Calculated properties

Task: estimate the ωB97M-V//ωB97X-D3(BJ) result for gaseous GaF2(OH) (name: difluoro(hydroxo)gallium).
Answer: contribution of gallium 4s atomic orbitals to the molecular orbital holding the excess electron in the relaxed anion 42 %, contribution of gallium 4p atomic orbitals to the molecular orbital holding the excess electron in the relaxed anion 22 %, contribution of fluorine 2p atomic orbitals to the molecular orbital holding the excess electron in the relaxed anion 14 %, contribution of oxygen 2p atomic orbitals to the molecular orbital holding the excess electron in the relaxed anion 10 %, contribution from outside the free atoms' occupied shells to the extra electron's orbital in the optimised anion 10 % and RMS orbital radius of the additional electron in the relaxed negative ion 1.8 Å

Task: estimate the ωB97M-V//ωB97X-D3(BJ) result for gaseous GaMe(NH2) (name: amido(methyl)gallium).
Answer: contribution of gallium 4s atomic orbitals to the molecular orbital holding the excess electron in the relaxed anion 34 %, contribution of gallium 4p atomic orbitals to the molecular orbital holding the excess electron in the relaxed anion 32 %, contribution of carbon 2p atomic orbitals to the molecular orbital holding the excess electron in the relaxed anion 15 %, contribution of hydrogen 1s atomic orbitals to the molecular orbital holding the excess electron in the relaxed anion 6 %, contribution from outside the free atoms' occupied shells to the extra electron's orbital in the optimised anion 7 % and RMS orbital radius of the additional electron in the relaxed negative ion 2.1 Å

Q: What does ωB97M-V//ωB97X-D3(BJ) give for gaseous GaF(NH2) (name: amidofluorogallium)?
A: The contribution of gallium 4s atomic orbitals to the molecular orbital holding the excess electron in the relaxed anion is 47 %, the contribution of gallium 4p atomic orbitals to the molecular orbital holding the excess electron in the relaxed anion is 20 %, the contribution of nitrogen 2p atomic orbitals to the molecular orbital holding the excess electron in the relaxed anion is 13 %, the contribution of fluorine 2p atomic orbitals to the molecular orbital holding the excess electron in the relaxed anion is 7 %, the contribution from outside the free atoms' occupied shells to the extra electron's orbital in the optimised anion is 6 % and the RMS orbital radius of the additional electron in the relaxed negative ion is 1.9 Å.

Q: What does ωB97M-V//ωB97X-D3(BJ) give for gaseous GaCl2(NC4H8) (name: dichloro(pyrrolidino)gallium)?
A: The contribution of gallium 4s atomic orbitals to the molecular orbital holding the excess electron in the relaxed anion is 32 %, the contribution of gallium 4p atomic orbitals to the molecular orbital holding the excess electron in the relaxed anion is 24 %, the contribution of chlorine 3p atomic orbitals to the molecular orbital holding the excess electron in the relaxed anion is 18 %, the contribution of nitrogen 2p atomic orbitals to the molecular orbital holding the excess electron in the relaxed anion is 14 %, the contribution from outside the free atoms' occupied shells to the extra electron's orbital in the optimised anion is 8 % and the RMS orbital radius of the additional electron in the relaxed negative ion is 2.1 Å.